Calculated properties

Formula; Space group; Case; Functional; Remark; Energy of formation [eV]
SrAl3Si; I4mm; neutral Sr vacancy, 45-atom cell, from the pure elements; hybrid DFT (HSE06); doubtful: it includes the strain energy of another functional's geometry; 2.18
LaRh2P2; P3221; neutral P-on-Rh antisite (site 2 of 2), 30-atom cell, from the pure elements; hybrid DFT (HSE06); doubtful: it includes the strain energy of another functional's geometry; 2.88